First-principles data

formula  case  theory  remark  Bader atomic charge q(C) in the electronic ground state [e]  final-state Bader charge of C, including the core-hole charge [e]  ΔN_Bader of the adsorbate (core-hole state minus ground state, overestimates charge transfer)  full span of initial-state C 1s XPS shifts within the set of like atoms (highest − lowest) [eV]
α-cristobalite SiO2(101) with 4.9 single silanols per nm²  C atom (in C6H20HfLaN3O2; bonded to 3 H and N; one of 5 alike) of the adsorbed product of the step La-O-H* + Hf(NMe2)4 → La-O-Hf(NMe2)3* + HNMe2 (earlier: LaCp3 binds at O-H and loses Cp as CpH, then H2O replaces the grafted group's Cp with OH, releasing CpH (twice)), coverage 0.61 per nm²  r2SCAN on r2SCAN+rVV10 geometries  the product may have lower forms  0.37  -0.73  0.06  0.63